DFT-HSE06 gives LuBiCl6 (C2, monoclinic) a calculated smallest direct gap of 5.05 eV, a calculated electronic band gap Eg with SOC included of 3.83 eV and a calculated min. direct gap (incl. SOC) of 3.92 eV. r²SCAN+U+rVV10 gives RbYVBr6 (P-31c, trigonal) a total magnetic moment per atom of 0.3 Bohr magnetons per atom. r²SCAN shifted to the HSE06 gap predicts that LAMOX (P1, triclinic) has a refractive index in the long-wavelength limit of 2.12, an optical permittivity ε_opt of 4.48, a refractive index at 589 nm of 2.18, a birefringence in the long-wavelength limit of 0.079, a birefringence at a wavelength of 589 nm of 0.091 and a Vd of 26. r²SCAN+U gives Rb2V4O9 (P42/m, tetragonal) a total magnetic moment per atom of 0.0 Bohr magnetons per atom. DFT-r2SCAN gives Co2ZnGa2 (P4/mbm, tetragonal) a C11 of 218 GPa, a C12 of 122 GPa, a C13 of 118 GPa, a C33 of 168 GPa, a C44 of 99.1 GPa and a C66 of 68.1 GPa. r²SCAN+U+rVV10 predicts that RbTlCuCl5 (C2/c, monoclinic) has a mean Bader basin volume V_Bader of Rb of 28.1 Å³, a mean Bader basin volume V_Bader of Tl of 18.4 Å³, a mean Bader basin volume V_Bader of Cu of 15.0 Å³ and a mean Bader basin volume V_Bader of Cl of 31.8 Å³. DFT-r2SCAN predicts that Ba5Pd6Ge6 (Im-3m, cubic) has a lightness in the CIE L*a*b* color space of 71, an a* (CIELAB colour) of -2, a CIE b* of 2 and a chroma C* of 3. r²SCAN+U predicts that Mn3O5(OH) (Cm, monoclinic) has a principal EFG component Vzz at the H site of 3.58 ×10²¹ V/m², a quadrupole asymmetry parameter for hydrogen of 0.03, a H quadrupolar coupling constant CQ (absolute value) of 0.247 MHz and a highest NQR transition frequency for H of 0.187 MHz. DFT-r2SCAN predicts that Hf2Ti4Ga3N3 (C2/c, monoclinic) has a hafnium 5d occupation number per atom of 2.7, a mean energy of the filled hafnium 5d states measured from the Fermi level of -3.16 eV, a titanium 3d occupation number per atom of 2.7, a mean energy of the filled titanium 3d states measured from the Fermi level of -2.64 eV, a gallium 4s occupation number per atom of 1.1 and a mean energy of the filled gallium 4s states measured from the Fermi level of -6.72 eV. DFT-r2SCAN predicts that BaSr4Ni (C2/c, monoclinic) has an atomic volume of 48 Å^3/atom. DFT-r2SCAN gives Ag6AuSb (P-1, triclinic) a partial DOS of Ag 4d states at EF per eV and Ag atom of 0.034, a partial DOS of Au 5d states at EF per eV and Au atom of 0.040, a partial DOS of Sb 5s states at EF per eV and Sb atom of 0.053 and a partial DOS of Sb 5p states at EF per eV and Sb atom of 0.42. r²SCAN shifted to the HSE06 gap gives K2PbNpO6 (Fm-3m, cubic) a direct optical absorption coefficient α at λ = 589 nm of 0.00 per μm and a theoretical maximum power conversion efficiency of a 0.5 μm thick solar cell from direct absorption of 2.6 %.